Calculated properties

Calculations on a Mg–N defect pair (Mg_In–N_O) in bixbyite In2O3 (in its lowest form at each charge) with DFT-r2SCAN (remark: the pair may not be bound; the supercell may bias an open shell's anisotropy; not checked against measurements) yield a lowest (most negative or least positive) strain derivative of the formation energy among defect orientations, (001) biaxial tension, charge state -1, Fermi level at the valence band maximum of 3 meV/%, a largest (most positive) strain derivative of the formation energy among defect orientations, (001) biaxial tension, charge state -1, Fermi level at the valence band maximum of 31 meV/%, a strain sensitivity of the defect formation energy under [110] uniaxial tensile stress, signed minimum over orientations (q = -1, Fermi level at VBM) of -3 meV/% and a max ∂E_form/∂ε for [110] uniaxial stress, tension positive, maximum taken over orientations, charge state q = -1, εF = VBM of 11 meV/%.

Calculations on an O atom (bonded to 3 Ga; 2.86 Å from the defect) at an O vacancy holding one H (charge +1; as H on metal; the missing O was bonded to 2 In and 1 Ga; nearest metals Ga at 1.7 Å, In at 2.1 Å, In at 2.3 Å, Ga at 3.4 Å and Ga at 3.5 Å) in non-crystalline In-Ga oxide of metal composition In:Ga = 1:2 with DFT-r2SCAN (remark: not checked against measurements; a learned potential made the glass; without the cell's charged background, about 0.2 eV higher per unit of positive charge; with the core hole its sign may differ) yield an initial-state O 1s core-level binding energy shift relative to the O average in the defect-free film of 0.86 eV and a change in the atom's initial-state O 1s binding energy on introducing the defect of 0.21 eV.

With DFT-HSE06, we obtain for interstitial F in Ga7AlAs8 in F-43m (an ordered alloy, with the pure elements as reservoirs) (remark: a lower state may be missing; not checked against measurements) a formation energy (EF = Eg/2) of -2.50 eV, a thermodynamically stable charge state at EF = E_VBM + Eg/2 of -1 e, a defect formation energy ΔHD,q (q = +1, EF = EV) of -2.10 eV and a defect formation energy ΔHD,q (q = -1, EF = EV) of -1.76 eV.

With DFT-r2SCAN, we obtain for C diffusion along the coincidence interface of Ru(0001) with β-Si3N4(0001) (matched at 25:3 surface cells, rotated by 30°, Si3N4 strained by 2.6% and 2.6%) (remark: this method missed its lab check; an idealized interface) an activation energy for diffusion along [2-1-10] (including any defect formation energy) of 1.51 eV, an activation energy for diffusion along [01-10] (including any defect formation energy) of 1.51 eV, an activation energy difference relative to bulk diffusion, along the easiest direction of 0.05 eV and a segregation-corrected activation energy difference, Qgb + E_seg − Q_bulk (easiest direction) of -1.21 eV.